Simulation summary

## La4Sr3O9 (No. 146), Vac_O^{0} center (site 2 of 3), relative to the pure elements, supercell of 32 atoms
HSE06 hybrid DFT results
remark: doubtful: it includes the strain energy of another functional's geometry
formation energy E_f: 5.97 eV

## MoNb4CN4 (No. 156), Vac_C^{0} center, relative to the pure elements, supercell of 40 atoms
PET-OMat-S (machine-learned potential) results
formation energy E_f: 2.28 eV

## ZnCd5Se3Te3 (No. 156), Vac_Se^{0} center (site 2 of 3), relative to the pure elements, supercell of 36 atoms
r2SCAN+D3(BJ) results
formation energy E_f: 3.49 eV

## Ta4Nb3W (P4/mmm), neutral W vacancy, 32-atom cell, from the pure elements
DFT (PBEsol) results
formation energy E_f: 3.06 eV

## Ga2NiZr6 (No. 189), Vac_Zr^{0} center (14-fold site), relative to the pure elements, supercell of 27 atoms
HSE06 hybrid DFT results
remark: doubtful: it includes the strain energy of another functional's geometry
formation energy E_f: 2.92 eV

## IrLi2Na2O4 (No. 12), Vac_O^{0} center (3-fold site), relative to the pure elements, supercell of 27 atoms
MACE-MPA-0 (machine-learned potential) results
formation energy E_f: 3.64 eV

## Y3Pt12Ga (P4/mmm), neutral Pt vacancy (site 1 of 5), 32-atom cell, from the pure elements
r2SCAN meta-GGA results
formation energy E_f: 1.73 eV

## Sr2Rh4InAs3 (P-4m2), neutral Rh vacancy (site 2 of 3), 30-atom cell, from the pure elements
vdW-DF results
remark: doubtful: it includes the strain energy of another functional's geometry
formation energy E_f: 0.68 eV

## Zr2MoN3 (C2/m), neutral Zr vacancy (site 1 of 2), 36-atom cell, from the pure elements
r2SCAN meta-GGA results
formation energy E_f: 3.84 eV

## Sr2Au3Ga6 (P31m), neutral Au interstitial, 33-atom cell, from the pure elements
r2SCAN+SOC results
remark: doubtful: it includes the strain energy of another functional's geometry
formation energy E_f: 0.56 eV

## In3As2Sb (No. 164), Sb_i^{0} center, relative to the pure elements, supercell of 24 atoms
r2SCAN meta-GGA results
remark: doubtful: it includes the strain energy of another functional's geometry
formation energy E_f: 2.00 eV

## AlInPSb (No. 156), Al_Sb^{0} center, relative to the pure elements, supercell of 36 atoms
PET-OMat-S (machine-learned potential) results
formation energy E_f: 0.92 eV

## Pt5Ag3 (Cm), neutral O interstitial, 32-atom cell, Pt-rich
DFT (PBEsol) results
formation energy E_f: 1.54 eV

## ordered Sc5Sb1.5As1.5 (No. 189), Sb_i^{0} center, relative to the pure elements, supercell of 32 atoms
DFT (PBEsol) results
formation energy E_f: -1.43 eV

## La8P3NTe4 (R-3m), neutral La interstitial, 32-atom cell, from the pure elements
DFT (PBEsol) results
formation energy E_f: 2.85 eV

## TiZrBa2O6 (No. 225), Cu_i^{0} center, relative to the pure elements, supercell of 30 atoms
r2SCAN meta-GGA results
formation energy E_f: 4.78 eV

## La5Pd2Ga (Fmmm), neutral Pd interstitial, 32-atom cell, from the pure elements
HSE06 hybrid DFT results
remark: doubtful: it includes the strain energy of another functional's geometry
formation energy E_f: -1.08 eV

## ScTi3 (P63/mmc), neutral Ti vacancy, 24-atom cell, Ti-rich
vdW-DF3-opt1 results
remark: doubtful: it includes the strain energy of another functional's geometry
formation energy E_f: 2.09 eV

## NiCrBaAs2 (No. 119), Cr_Ni^{0} center, relative to the pure elements, supercell of 25 atoms
r2SCAN meta-GGA results
remark: doubtful
formation energy E_f: 0.47 eV

## CaSrSi (No. 157), N_i^{0} center, relative to the pure elements, supercell of 27 atoms
PET-OMat-S (machine-learned potential) results
formation energy E_f: -1.26 eV

## La6SnSb (P4/mmm), neutral Sb vacancy, 32-atom cell, from the pure elements
DFT (PBEsol) results
formation energy E_f: 4.12 eV

## Ge3Si4C3 (Cm), neutral Ge vacancy (next to 4 Si), 30-atom cell, from the pure elements
MS-B86bl results
remark: doubtful: it includes the strain energy of another functional's geometry
formation energy E_f: 0.03 eV

## Pt2YMg (No. 225), Vac_Y^{0} center, relative to the pure elements, supercell of 32 atoms
r2SCAN+D3(BJ)+SOC results
remark: doubtful: it includes the strain energy of another functional's geometry
formation energy E_f: 4.11 eV

## MgCaGe (No. 157), Vac_Ge^{0} center (next to 3 Ca and 6 Mg), relative to the pure elements, supercell of 27 atoms
r2SCAN+rVV10 results
formation energy E_f: 3.00 eV

## Au3Ag7Al (P3), neutral Ag-on-Au antisite, 33-atom cell, from the pure elements
r2SCAN meta-GGA results
formation energy E_f: 0.19 eV

## HgZn5Te6 (R3), neutral Te vacancy (site 1 of 4), 24-atom cell, from the pure elements
MACE-MPA-0 (machine-learned potential) results
formation energy E_f: 1.59 eV

## CrPtPd6 (P4/mmm), neutral Pd vacancy (site 1 of 2), 32-atom cell, from the pure elements
HSE06 hybrid DFT results
remark: doubtful: it includes the strain energy of another functional's geometry
formation energy E_f: 1.17 eV

## PtAl4Si (P4/mmm), neutral Si vacancy, 24-atom cell, from the pure elements
HSE06 hybrid DFT results
remark: doubtful: it includes the strain energy of another functional's geometry
formation energy E_f: 0.95 eV

## Ni4PtHf (No. 216), Vac_Hf^{0} center, relative to the pure elements, supercell of 24 atoms
DFT (PBEsol) results
formation energy E_f: 6.33 eV

## Sc2Co6B (Fm-3m), neutral Co vacancy, 36-atom cell, from the pure elements
r2SCAN meta-GGA results
remark: doubtful
formation energy E_f: -1.25 eV

## AlCu2Pt4Ru (No. 123), Al_Cu^{0} center (next to 8 Pt and 4 Ru), relative to the pure elements, supercell of 32 atoms
HSE06 hybrid DFT results
remark: doubtful: it includes the strain energy of another functional's geometry
formation energy E_f: -2.39 eV

## WZnSrBaO6 (No. 216), Vac_Ba^{0} center, relative to the pure elements, supercell of 40 atoms
r2SCAN+rVV10 results
formation energy E_f: 10.21 eV